Simulation summary

r2SCAN+rVV10 gives Bi3Ca4Ba2F2 (I4/mmm) a mean atoms-in-molecules (AIM) charge on Ba of 1.10 e, a mean atoms-in-molecules (AIM) charge on Ca of 1.42 e, a mean atoms-in-molecules (AIM) charge on Bi of -2.01 e and a mean atoms-in-molecules (AIM) charge on F of -0.91 e.